DFT results

Calculations on an isolated slab with 6 metal-atom layers built from bulk ferroelectric Pca21 HfO2 in the (100) orientation (polar c direction, ε_∥ = -3% (biaxial), both faces bare) with r2SCAN+rVV10 (remark: not checked against measurements) yield an ECN of cation layer 1 from each surface, averaged over the two sides of 4.9, an ECN of cation layer 2 from each surface, averaged over the two sides of 6.4 and an ECN of cation layer 3 from each surface, averaged over the two sides of 6.7.
With r2SCAN+rVV10, we obtain for an isolated slab with 8 metal-atom layers built from bulk ferroelectric Pca21 ZrO2 in the (001) orientation (polarization along c, 1 OH⁻ adsorbed on the positive surface and 1 H⁺ on the negative surface per 27 Å² cell) (remark: not checked against measurements) an effective coordination number (ECoN) of cation layer 1 from the positive polar face of 5.5, an effective coordination number (ECoN) of cation layer 2 from the positive polar face of 6.8, an effective coordination number (ECoN) of cation layer 3 from the positive polar face of 6.8, an effective coordination number (ECoN) of cation layer 4 from the positive polar face of 6.8, an effective coordination number (ECoN) of cation layer 5 from the positive polar face of 6.8 and an effective coordination number (ECoN) of cation layer 6 from the positive polar face of 6.8.